| Formula | Case | Theory | Remark | Result |
|---|---|---|---|---|
| a free-standing (-111) film of 6 cation layers cut from monoclinic (P21/c) Hf0.5Zr0.5O2 | Hf and Zr in alternate planes, with 2 H2O taken up on each face, doped with 1 Si for Hf per 44 Å² cell, dopants in the middle layers | LDA on r²SCAN+rVV10 geometries | not checked against measurements | Si incorporation energy with uptake of α-cristobalite SiO2 and release of monoclinic HfO2 1.919 eV per Si |
| freestanding (111)-oriented monoclinic ZrO2 (P21/c) thin film with a thickness of 6 cation layers | unpassivated, 1 Si on Zr sites per 49 Å² surface cell, dopants in the central layers | LDA on r²SCAN+rVV10 geometries | not checked against measurements | Si incorporation energy with uptake of α-cristobalite SiO2 and release of monoclinic ZrO2 2.054 eV per Si; absolute change on doping in the vacuum-level difference between the two faces 0.37 eV |
| isolated slab with 6 metal-atom layers built from bulk ferroelectric Pca21 HfO2 in the (010) orientation | polar along c, bare 2×1 cell, Si-doped (1 Si for Hf per 53 Å² cell), dopants in the innermost layers | LDA on r²SCAN+rVV10 geometries | not checked against measurements | Si incorporation energy with uptake of α-cristobalite SiO2 and release of monoclinic HfO2 0.899 eV per Si |